Calculated properties

* Rb2AgAuH6 (I4/mmm), neutral Rb vacancy, 40-atom cell, from the pure elements: DFT (PBEsol) formation energy 3.08 eV
* CsPdO6I (P312), neutral O vacancy, 27-atom cell, from the pure elements: HSE06 hybrid DFT (remark: doubtful: it includes the strain energy of another functional's geometry) formation energy 1.91 eV
* Pt5Cu3 (R-3m), neutral Cu vacancy, 32-atom cell, Cu-rich: r2SCAN meta-GGA (remark: doubtful) formation energy 1.18 eV
* Ba2SnGe (P21/m), neutral Ge vacancy, 32-atom cell, from the pure elements: r2SCAN meta-GGA formation energy 1.66 eV